Simulation summary

1. reaction H2* → 2 H* on Ru(10-15) precovered with 1.2 cymene per nm², 1.69 nm² cell, cymene: p-cymene: rev-vdW-DF2 length of the breaking H-H bond at the TS 1.11 Å, magnitude of the TS imaginary frequency with the slab atoms held fixed 606 cm⁻¹, net atomic Bader charges summed over the adsorbate in the transition state -0.17 e, E<sub>ZPE</sub>(TS) − E<sub>ZPE</sub>(IS) -0.05 eV